crystal  space group  case  functional  remark  result
ordered CdS0.25Te0.75  P-43m  -  GGA-PBEsol  -  electron band mass 0.05 mₑ
Ti5MoCu2  I4/mmm  -  OFR2  -  computed bandgap energy 0.0 eV
Co2CuAl3  P4/mmm  ε_biax = +1.5% in the (100) plane  BEEF-vdW  -  cell volume per atom 12 Å³/atom
InAl4BAs6  P3m1  -  OFR2  -  cell volume per atom 22 Å³/atom
TiCoFe4  F-43m  -  PET-OMat-S (machine-learned potential)  -  shear modulus (VRH average) 78.88 GPa; E_VRH 203.4 GPa; elastic constant C11 243.4 GPa; elastic constant C12 120.0 GPa; elastic constant C44 93.00 GPa; Poisson's ratio (Hill) 0.290
Ti2W2Co2NiPt  Cmmm  ε_biax = -0.5% in the (001) plane  SevenNet-0 (machine-learned potential)  -  energy relative to the unstrained structure 0.671 meV atom⁻¹; mean in-plane stress (negative in compression) -1.614 GPa
Mg2Cd4Se4TeS  Cm  cell parameters taken from Mg2Zn4Se4TeS  HSE  doubtful: a control may not isolate what it is meant to, or may not be quite as described  computed minimum direct band gap 2.103 eV; hole conductivity effective mass (directional harmonic mean) 0.465 mₑ
ordered Hf3Al0.5Ga0.5N  Amm2  uniaxially strained by +0.8% along [001]  r²SCAN  -  longest Hf–X distance (X = first-shell neighbor) 2.260 Å; average transverse strain -0.212 %
ordered Fe2Ga0.5Al2.5  P4/mmm  spin-polarized, FM  TASK  -  magnetization M 0.7 μ_B/atom
Ba3ZnSe4  R-3c  uniaxially strained by +0.8% along [0001]  GW (G0W0@HSE06)  -  computed bandgap energy 3.1 eV
NpSbTe  P4/nmm  -  LDA (VWN)  -  magnetization M 1.2 μ_B/atom
Ta2SnSe4  Imm2  ε_biax = +1.2% in the (100) plane  r²SCAN  -  unit-cell edge length a 3.443 Å; lattice parameter b 16.20 Å; unit cell dimension c 6.141 Å; mass per unit volume 7.724 g cm⁻³; mean NN distance 2.637 Å; minimum distance from Sn to its nearest neighbors 2.864 Å